DFT results

With DFT (r2SCAN), we obtain for polar orthorhombic HfO2 (space group Pca2_1) with 12.5% of the cations replaced by Ga and 12.5% by Ta (stress-free, one Hf24Ga4Ta4O64 SQS, monodomain, 1 = long axis, 3 = polarization direction with fluorite as the nonpolar reference) (remark: not checked against measurements; the polar phase is strongly distorted) a piezoelectric tensor component e31 of -6.24 C/m2, a piezoelectric tensor component e32 of -3.66 C/m2, a piezoelectric tensor component e15 of -0.84 C/m2 and a piezoelectric tensor component e24 of 0.30 C/m2.
Calculations on strontium-doped ZrO2 in the polar Pca2_1 phase, Sr on 6.25% of cation sites with compensating V_O on 3.12% of O sites (Zr30Sr2O62 SQS (one configuration), (001) film, in-plane strain -2% biaxial, single domain, long axis labelled 1, polarization axis labelled 3 with its sense taken from the fluorite parent) with DFT (LDA) (remark: not checked against measurements) yield a piezoelectric tensor component e31 of -0.14 C/m2, a piezoelectric tensor component e32 of -2.39 C/m2, a piezoelectric tensor component e15 of 0.06 C/m2 and a piezoelectric tensor component e24 of 0.71 C/m2.
Calculations on lutetium-doped ZrO2 in the polar Pca2_1 phase, Lu on 12.5% of cation sites with compensating V_O on 3.12% of O sites (stress-free, one Zr28Lu4O62 SQS, monodomain, 1 = long axis, 3 = polarization direction with fluorite as the nonpolar reference) with DFT (LDA) (remark: not checked against measurements; the polar phase is strongly distorted; the atoms moved further after the cell was relaxed, which leaves some stress) yield a piezoelectric tensor component e31 of 3.84 C/m2, a piezoelectric tensor component e32 of -1.28 C/m2, a piezoelectric tensor component e15 of 0.19 C/m2 and a piezoelectric tensor component e24 of 1.25 C/m2.
With DFT (PBEsol), we obtain for polar orthorhombic (Pca21) ZrO2 with Sc on 6.25% of the cation sites and compensating vacancies on 1.56% of the O sites ((001) film at -3% biaxial strain, one quasi-random Zr30Sc2O63 cell, single domain, axis 1 the long one and 3 along the polarization as counted from fluorite) (remark: not checked against measurements) a piezoelectric tensor component e31 of -0.16 C/m2, a piezoelectric tensor component e32 of -1.98 C/m2, a piezoelectric tensor component e15 of 0.07 C/m2 and a piezoelectric tensor component e24 of 0.98 C/m2.
Calculations on aluminum-doped ZrO2 in the polar Pca2_1 phase, Al on 6.25% of cation sites with compensating V_O on 1.56% of O sites (Zr30Al2O63 SQS (one configuration), (111) film, in-plane strain 0% biaxial, single domain, long axis labelled 1, polarization axis labelled 3 with its sense taken from the fluorite parent) with DFT (PBEsol) (remark: not checked against measurements) yield a piezoelectric tensor component e31 of -1.29 C/m2, a piezoelectric tensor component e32 of -2.13 C/m2, a piezoelectric tensor component e15 of -0.24 C/m2 and a piezoelectric tensor component e24 of 1.07 C/m2.
Calculations on wurtzite-type GaN with boron substituted on 16.7% of the cation sites ((0001)-oriented film at 0% biaxial strain, single Ga40B8N48 special quasirandom structure, monodomain) with DFT (LDA) (remark: not checked against measurements) yield a piezoelectric tensor component e31 of -0.28 C/m2, a piezoelectric tensor component e15 of -0.26 C/m2 and an e31,f piezoelectric coefficient of a substrate-clamped film of 0.17 C/m2.
Calculations on polar orthorhombic (Pca21) ZrO2 with Gd on 6.25% of the cation sites and compensating vacancies on 1.56% of the O sites ((111) film at -1% biaxial strain, one quasi-random Zr30Gd2O63 cell, single domain, axis 1 the long one and 3 along the polarization as counted from fluorite) with r2SCAN+rVV10 (remark: not checked against measurements) yield a piezoelectric tensor component e31 of -0.22 C/m2, a piezoelectric tensor component e32 of -1.72 C/m2, a piezoelectric tensor component e15 of 0.02 C/m2 and a piezoelectric tensor component e24 of 0.94 C/m2.
Calculations on polar orthorhombic (Pca21) Hf0.5Zr0.5O2 ((001) film at -3% biaxial strain, one quasi-random Hf16Zr16O64 cell, single domain, axis 1 the long one and 3 along the polarization as counted from fluorite) with DFT (LDA) (remark: not checked against measurements) yield a piezoelectric tensor component e31 of -0.53 C/m2, a piezoelectric tensor component e32 of -1.76 C/m2, a piezoelectric tensor component e15 of 0.06 C/m2 and a piezoelectric tensor component e24 of 0.94 C/m2.